Calculated properties

PET-OMat-S (machine-learned potential) predicts that Ir₂PtNi intermetallic (No. 119) ((001)-plane biaxial strain: +1.5%, cell clamped out of plane) (remark: without LO-TO splitting) has a maximum zone-center phonon frequency (no LO-TO splitting) of 205 cm-1.
r²SCAN predicts that CsCl-type RuSi (No. 221) (strained +2.25% in shear between [110] and [001]) has a lowest ω_opt(Γ) (< 0 if imaginary) of 209.2 cm-1.